[DFT (r2SCAN)] Zn4Pd in Cmmm: interband ε2 (0.5 eV) = 52, interband ε2 (0.75 eV) = 35, interband ε2 (1 eV) = 22, interband ε2 (1.25 eV) = 24, interband ε2 (1.5 eV) = 25, interband ε2 (2 eV) = 22
[DFT (r2SCAN)] GaCuBa2 in P2_1/m: interband ε2 (3 eV) = 8.7, interband ε2 (5 eV) = 3.2